r²SCAN+rVV10 predicts that Pb2PtTeO6 [R3] has a ρ_calc of 10.02 g/cm3, a signed distance to the hull of all other phases (positive above) of 201 meV/atom and a cohesive energy of 4.15 eV atom⁻¹.
r²SCAN+U+rVV10 predicts that MoGaO3 [R-3, No. 148] has a ρ_calc of 6.61 g/cm3 and a signed distance to the hull of all other phases (positive above) of 11 meV/atom.
PBEsol+DMFT at 600 K, paramagnetic predicts that spinel TiCo2O4 [Fd-3m, No. 227] (double counting: following, kelvin: 600) has a largest screened local moment along one axis from paramagnetic DMFT of 2.9 μ_B and a highest DMFT-calculated instantaneous local moment along the quantization axis of 2.88 μ_B.
r2SCAN gives Mn2Cu3Be3 [I4/mmm] a ρ_calc of 6.21 g/cm3, a signed distance to the hull of all other phases (positive above) of 157 meV/atom, a cohesive energy of 3.68 eV atom⁻¹ and a N(EF) of 0.33 per eV per atom.
r²SCAN+D4 predicts that Au3IrI6 [P312] has an atomic volume of 32.8 A^3/atom.
r²SCAN+rVV10 gives NiMn3N [P4/nmm, No. 129] a maximum local moment m_max of 3.46 μ_B, a magnetisation μ0M of 0.00 T, an absolute DOS spin polarization at EF of 0.0 % and a lowest energy among non-FM spin configurations, referenced to FM of -232 meV per magnetic atom.
HSE06+D3 gives BePbF4 [P2_1, No. 4] a theoretical Eg of 6.93 eV.
r2SCAN gives Cd3Au2RhHo3 [P-62m, No. 189] a formation energy from the elements of -0.70 eV atom⁻¹.